First-principles data

Within r2SCAN+rVV10, PbHfSe₃ (space group Pnma) is found to have a net moment of 0.0 μB per atom. Within r2SCAN+rVV10, K₄Mg₂OsTaO₆F₆ (space group I4/mmm) is found to have a lead of parallel spins over the best other order of -166 meV per magnetic atom.